Task: estimate the r²SCAN+rVV10 with HSE06 band edges result for LiGa(110) [Fd-3m]/ZnSnSb2(110) [I-42d] (remark: this method failed a lab check: a barrier's change between two metals on one substrate).
Answer: n-type SBH -0.0475 eV and p-type SBH 0.410 eV

Task: estimate the r²SCAN+rVV10 result for P63/mmc Tb(0001) on R3m InSe(0001), fit 2.
Answer: shortest distance across the interface 2.70 Å and interfacial dipole -1.93 eV